Calculated properties

Within DFT (PBEsol), K3O4F in I4/mmm is found to have a compression modulus of 27 GPa.
intermetallic In2GaBi3 in Cm was studied in DFT (PBEsol), where its lowest zone-center optical phonon frequency (negative if imaginary) equals 19.26 1/cm.
HgZn2Te3 (mercury zinc telluride) in Imm2 was studied in DFT-LDA, where its atomic volume equals 29.3 Å³/atom.
Within r²SCAN+rVV10, ordered Na0.5Li0.5Cl0.5Br0.5 in Pmm2 is found to have an atomic volume of 26.5 Å³/atom.
Within HSE06 hybrid DFT, La2NiCuGe2 in P-6m2 is found to have a lowest zone-center optical phonon frequency (negative if imaginary) of 74.84 1/cm.
intermetallic Al4PtNi in P2/m was studied in r2SCAN meta-GGA, where its atomic volume equals 14.1 Å³/atom.
Within r2SCAN meta-GGA, ordered In0.5Ga0.5P in P3m1 (under 1.5 GPa) is found to have an atomic volume of 22.5 Å³/atom.
CaPd2Au4 in I4/mmm was studied in PET-MAD-S 1.6 (machine-learned potential), where its elastic constant C44 equals 21.99 GPa, its Poisson's ratio (Hill) equals 0.377, its isotropic aggregate VP equals 3.374 km/s, its aggregate shear-wave velocity VS equals 1.500 km/s and its θD^el equals 189.8 K.
Within DD-r²SCANH+SOC, LaLu3N2Se2F2 in Cm (-1% biaxial strain in the (010) plane) is found to have a theoretical electronic band gap of 3.10 eV.
Within r²SCAN+SOC, intermetallic NbIr7 in Fm-3m is found to have a N(E) within ~0.2 eV of EF of 0.761 states/eV per atom.
Within DFT (PBEsol), intermetallic YScAu2Ga2 in P-3m1 is found to have a ρ0λ within the basal plane of 18.72 10⁻¹⁶ Ω m², a c-axis resistivity–mean free path product of 13.63 10⁻¹⁶ Ω m², a Poisson's ratio (Hill) of 0.272, an isotropic aggregate VP of 4.336 km/s, an aggregate shear-wave velocity VS of 2.425 km/s and a θD^el of 300.9 K.
Within r2SCAN meta-GGA, SrZnO2 (strontium zinc oxide) in Cmcm is found to have an electron effective mass of 0.33 m_0.